DFT results

At the PBEsol+DMFT level, Te_Se (3-fold site) in Na2TaVSe4 in P-6m2 (site fraction 1/16) (remark: doubtful: the result may owe much to the strain of another method's geometry) shows a long-time d-shell moment in the paramagnet (maximum over sites) of 1.261 μ_B and a max. d-shell μ_inst of 2.267 μ_B.